Calculated properties

harmonic transition-state theory on optB88-vdW//rev-vdW-DF2 predicts that the surface reaction CH3C(O)2CHC(O)O_ads → CH3C(O)2CHCO_ads + O_ads on single-crystal Rh(100) (remark: the same calculation in rev-vdW-DF2 missed its lab check on barriers) has a log10(k1/s⁻¹), forward step, T = 200 °C of 2.9, a log10(k1/s⁻¹), forward step, T = 300 °C of 4.7, a log10(k1/s⁻¹), forward step, T = 400 °C of 6.1 and a common logarithm of the rate constant of the back reaction in s⁻¹ per site, at 300 °C and unit coverages of 2.8.
harmonic transition-state theory on optB88-vdW//rev-vdW-DF2 predicts that the reaction Co(tmeda)Cl2* → CoCl2* + tmeda* on Co/Si-terminated CoSi(100) precovered with 14.1 Si per nm² (1.56 nm² cell, tmeda: tetramethylethylenediamine) (remark: the same calculation in rev-vdW-DF2 missed its lab check on clean surfaces' barriers; the surface itself rearranges; an adsorbed state may be short-lived; a lower path, on which other bonds change too, may exist; only an estimate, as no saddle converged; may be too fast, as any rise to the separated fragments isn't counted; further bonds break past the saddle) has a log10(k1/s⁻¹), forward step, T = 200 °C of 7.5, a log10(k1/s⁻¹), forward step, T = 300 °C of 8.6 and a log10(k1/s⁻¹), forward step, T = 400 °C of 9.4.
harmonic transition-state theory on r2SCAN+rVV10//rev-vdW-DF2 gives the elementary reaction Ti(CH3)Cl3* → Ti(CH3)Cl2* + Cl* on the Si-terminated (111) surface of C54-phase TiSi2 at a preadsorbed Ti coverage of 17.6 nm⁻² (surface cell area 1.36 nm²) (remark: the same calculation in rev-vdW-DF2 missed its lab check on clean surfaces' barriers; the program warned about an electronic state; it may split as it lands; may be too fast, as any rise to the separated fragments isn't counted) a log10(k1/s⁻¹), forward step, T = 200 °C of 10.2, a log10(k1/s⁻¹), forward step, T = 300 °C of 10.6 and a log10(k1/s⁻¹), forward step, T = 400 °C of 11.0.
harmonic transition-state theory on r2SCAN+rVV10//rev-vdW-DF2 predicts that the reaction RhCl(CO)2* → RhCl(CO)* + CO* on Al/Rh-terminated RhAl(110) precovered with 5.9 CH3 per nm² (surface cell area 1.01 nm²) (remark: the same calculation in rev-vdW-DF2 missed its lab check on clean surfaces' barriers; it may split as it lands; may be too fast, as any rise to the separated fragments isn't counted) has a log10(k1/s⁻¹), forward step, T = 200 °C of 11.5, a log10(k1/s⁻¹), forward step, T = 300 °C of 11.7 and a log10(k1/s⁻¹), forward step, T = 400 °C of 11.8.
harmonic transition-state theory on optB88-vdW//rev-vdW-DF2 gives the reaction Ir(EtCp)(cod)* + O* → Ir(cyclo[C(CH2CH2)CHCHCHCH])(cod)* + OH* on Ir(100) (cod: 1,5-cyclooctadiene) (remark: the same calculation in rev-vdW-DF2 missed its lab check on barriers; a lower path, on which other bonds change too, may exist) a log10 of the forward rate constant in site⁻¹ s⁻¹ at 200 °C and unit coverages of 2.2, a log10 of the forward rate constant in site⁻¹ s⁻¹ at 300 °C and unit coverages of 3.9 and a log10 of the forward rate constant in site⁻¹ s⁻¹ at 400 °C and unit coverages of 5.2.
harmonic transition-state theory on optB88-vdW//rev-vdW-DF2 predicts that Al(CH3CH(CH2)CH3)(acac)* → Al(CH3CH(CH2)CH3)* + acac* on Al/Ru-terminated RuAl(110) (acac: acetylacetonate) (remark: the same calculation in rev-vdW-DF2 missed its lab check on barriers; DFT didn't follow the whole path) has a log10(k1/s⁻¹), forward step, T = 200 °C of 5.0, a log10(k1/s⁻¹), forward step, T = 300 °C of 6.6, a log10(k1/s⁻¹), forward step, T = 400 °C of 7.8 and a common logarithm of the rate constant of the back reaction in s⁻¹ per site, at 300 °C and unit coverages of 11.3.
harmonic transition-state theory on rev-vdW-DF2 predicts that the reaction RuCl2(CO)3* → RuCl(CO)3* + Cl* on Ru/Si-terminated CsCl-type RuSi(110) precovered with 5.1 Cl per nm² (0.97 nm² cell) (remark: this method missed its lab check on clean surfaces' barriers; the surface itself rearranges; an adsorbed state may be short-lived; the layer rearranges into a higher form than its reference, and a lower one may exist; may be too fast, as any rise to the separated fragments isn't counted) has a log10(k1/s⁻¹), forward step, T = 200 °C of 10.4, a log10(k1/s⁻¹), forward step, T = 300 °C of 10.9 and a log10(k1/s⁻¹), forward step, T = 400 °C of 11.3.
harmonic transition-state theory on RPBE//rev-vdW-DF2 predicts that the reaction Ti(N(CH3)2)2Cl2* → Ti(N(CH3)2)2Cl* + Cl* on Al-terminated Al3Ti(110) precovered with 17.1 H per nm² (surface cell area 1.4 nm²) (remark: the layer rearranges into a higher form than its reference, and a lower one may exist; the barrier may be far too high, as the path may not begin at the reactant's lowest pose; the search may have missed a lower arrangement of the layer; may be too fast, as any rise to the separated fragments isn't counted; the reactant is unbound in this method, so this means little) has a log10(k1/s⁻¹), forward step, T = 200 °C of 13.0, a log10(k1/s⁻¹), forward step, T = 300 °C of 13.1 and a log10(k1/s⁻¹), forward step, T = 400 °C of 13.1.